Simulation summary

Calculations on a neutral Na vacancy in Na2MgSn [P63/mmc] (under +1.5% of biaxial strain in the (0001) plane, 32-atom cell) with TPSS yield a calculated E_gap (HOMO-LUMO) of 0.000 eV.

Calculations on As substituting for Te (next to 6 Sn) in Sn3PbTe4 [Pm-3m] (1 in 16) with PBE yield a calculated E_gap (HOMO-LUMO) of 0.000 eV.

With PBE+D3(BJ), we obtain for a neutral Te antisite on the In site (Te(In)) in InGa3Te4 [P3m1] (32 atoms per supercell) a calculated E_gap (HOMO-LUMO) of 0.000 eV.

Calculations on a Cl atom occupying an O lattice site (Cl(O)) (site 3 of 4) in Cu4InGa3O8 [P-3m1] (Cl doping level: 12.5%) with PBE+D3(BJ) yield a calculated E_gap (HOMO-LUMO) of 0.000 eV.

With PBEsol, we obtain for a neutral Ga self-interstitial (Ga(i)) in In3Ga2AlN6 [Cm] (36 atoms per supercell) a calculated E_gap (HOMO-LUMO) of 0.000 eV.

With LDA, we obtain for a neutral As vacancy (V(As)) in Al4P3As [R3m] (32 atoms per supercell) a calculated E_gap (HOMO-LUMO) of 0.000 eV.

Calculations on MgGeN2 [P3m1] (under +1.6% of biaxial strain in the (0001) plane (on the ordered crystal's own axes)) with PBEsol yield a calculated E_gap (HOMO-LUMO) of 0.036 eV.

With PBEsol, we obtain for CuAu-ordered GaInSb2 a calculated E_gap (HOMO-LUMO) of 0.000 eV.